Calculations on a pair made of a substitutional oxygen impurity at the carbon site and a substitutional gallium impurity at the silicon site in 4H-silicon carbide (space group P6_3mc) (lowest-energy configuration for each charge state) with hybrid DFT (HSE06) (remark: its two charges lie on unlike sites or axes; not checked against measurements) yield a transition level above the valence band top at a hydrostatic volume change of -1.5% (+1/0) of 2.755 eV, a transition level above the valence band top at a hydrostatic volume change of +1.5% (+1/0) of 2.641 eV, a transition level above the valence band top at +2% biaxial strain in the (001) plane (+1/0) of 2.381 eV, a transition level above the valence band top at -1% strain under uniaxial stress along [100] in the most favourable orientation (+1/0) of 2.633 eV and a transition level above the valence band top at +1% strain under uniaxial stress along [100] in the most favourable orientation (+1/0) of 2.575 eV.

Calculations on a surface O atom (bonded to 2 H and Ta; donating an H bond to Cl; 2.0 Å below the adsorbate-free surface's top heavy atom) beside reacted HCl (split into Cl (on Ta) and H (on O)) on amorphous Ta2O5 with 4.7 OH per nm² (coverage 0.79 per nm²) with HSE06 ΔSCF on r2SCAN+rVV10 geometries (remark: its lab check passed, but had no case like this; one small patch, and a learned potential made the glass; the surface is metastable, as it has a lower form; other products may be lower) yield a core-level O 1s binding energy (from the vacuum level of the adsorbate-free surface, calibrated to one measured line) of 538.84 eV and a core-level O 1s binding-energy shift (relative to the substrate's own line) of 3.52 eV.

Calculations on the reaction ScCp2Cl* → ScCpCl* + (Cp)* on Sc/Si-terminated ScSi(010) (axes c < a < b) with r2SCAN+rVV10//rev-vdW-DF2 (remark: the same calculation in rev-vdW-DF2 missed its lab check; DFT didn't follow the whole path) yield an activation barrier from the adsorbed reactant of 0.37 eV and an energy of the transition state relative to the gas-phase reactant of -2.18 eV.

With binary-encounter-Bethe (BEB) theory on G0W0 levels//ωB97X-D3(BJ), we obtain for gaseous Zn(CF3) (name: (trifluoromethyl)zinc) (remark: not checked against measurements) a total electron-impact ionization cross section at 10 eV of 0.142 Å², a total electron-impact ionization cross section at 12 eV of 0.361 Å², a total electron-impact ionization cross section at 15 eV of 0.795 Å², a total electron-impact ionization cross section at 20 eV of 1.97 Å², a total electron-impact ionization cross section at 30 eV of 4.40 Å² and a total electron-impact ionization cross section at 50 eV of 6.94 Å².

With HSE06-D3//r2SCAN+rVV10, we obtain for HNMe2 adsorbed on InP(100)-(2×2), ending in P dimers with one H each (not dissociated, surface concentration 0.72E14 cm-2) (remark: not checked against measurements) an adsorption energy (negative if bound) of -0.67 eV.

With r2SCAN ΔSCF on r2SCAN+rVV10 geometries, we obtain for an N atom (in NH2; bonded to 2 H, and to 2 Cu of the surface) of the adsorbed product of the step NH3 → NH2* + H* (NH3 dissociates at a bond to H) on uncovered (110) face of copper (0.93 nm⁻² coverage) (remark: not checked against measurements; the product may have lower forms) a core-level N 1s binding-energy shift (relative to N bonded to 3 H in gaseous NH3, after adding the adsorbate-free surface's work function) of -3.49 eV, an initial-state part of the N 1s shift (relative to N bonded to 3 H in gaseous NH3, after adding the adsorbate-free surface's work function) of 0.73 eV and a final-state (screening) part of the N 1s shift (relative to N bonded to 3 H in gaseous NH3, after adding the adsorbate-free surface's work function) of -4.22 eV.

With DD-PBE0 on HSE06 geometries, we obtain for a substitutional technetium impurity at the aluminum site in wurtzite aluminum nitride (charge -1, spin 5/2, about C3v symmetry, nucleus: Al with 4 N at 1.89 Å, 5.05 Å from the atom with the most spin) a quadrupole coupling eQVzz/h of ²⁷Al of 0.75 MHz and a net spin on the atom (in its Voronoi cell) of 0.005 electrons.

Calculations on C migration by the vacancy mechanism in theta-Al2O3 (space group C2/m) (path: the lowest for long-range travel along one line, on O's site, paired with a vacancy of O, charge -2) with hybrid DFT (HSE06) (remark: a rival form or path lies close; not checked against measurements) yield a lowest principal value of the saddle's elastic dipole less the ground state's orientation average (positive if it expands the crystal) of -16.1 eV, a middle principal value of the saddle's elastic dipole less the ground state's orientation average (positive if it expands the crystal) of -3.4 eV and a highest principal value of the saddle's elastic dipole less the ground state's orientation average (positive if it expands the crystal) of 13.4 eV.

With harmonic transition-state theory on optB88-vdW//rev-vdW-DF2, we obtain for the reaction AlCpI* → Al(Cp)* + I* on Al/Cu-terminated η2-CuAl(001) (axes b < c < a) (remark: the same calculation in rev-vdW-DF2 missed its lab check on barriers) a log10 of the backward rate constant in s⁻¹ (300 °C, per site at unit coverages) of 8.8.

Calculations on the band of the symmetric C-H stretch of CH3 bonded to C (3 modes per cell) at the reacting site after the step O-H* + Hf(OEt)4 → O-Hf(OEt)3* + EtOH on α-cristobalite SiO2(101) slab bearing 4.9 single silanols (≡Si-OH) per square nanometer of surface (computational cell 1.6 nm² in area) with r2SCAN+rVV10 (remark: such values missed their lab check in r2SCAN+rVV10; the product may have lower forms) yield a harmonic wavenumber (intensity-weighted mean) of 3013 cm-1, an anharmonic wavenumber (Morse estimate) of 2885 cm-1 and a harmonic wavenumber with D in place of H of 2166 cm-1.

Calculations on Co substituting for Si at the (211) twin boundary in C11b MoSi2 (one solute atom per 0.85 nm²) with DFT (r2SCAN) (remark: not checked against measurements) yield a Rice-Wang change in the work of separation per solute atom (negative if embrittling) (solute at its most stable site on either fracture surface) of 0.94 eV, a change in the work of separation per area (solute at its most stable site on either fracture surface) of 0.18 J/m² and a free-surface segregation energy from a substitutional site in bulk MoSi2 (negative if bound) (solute at its most stable site on either fracture surface) of -1.06 eV.

With HSE06 on r2SCAN geometries, we obtain for an In atom (neighbours O at 2.06, 2.13, 2.17, 2.22 and 2.24 Å; H at 2.27 Å; nearest metal Ga at 3.18 Å; 2.27 Å from the defect) at an O vacancy holding one H (charge 0; as H on metal; the missing O was bonded to 3 Ga; nearest metals Ga at 1.6 Å, Ga at 1.9 Å, Ga at 2.3 Å, In at 3.3 Å and In at 3.7 Å) in amorphous In-Ga-O with In:Ga = 1:2 (remark: a learned potential made the glass; it may ionize in a larger cell; this form is never the stable one in HSE06) a net s spin on the atom (in its PAW sphere) of 0.007 electrons, a net p spin on the atom (in its PAW sphere) of 0.008 electrons and a net d spin on the atom (in its PAW sphere) of 0.004 electrons.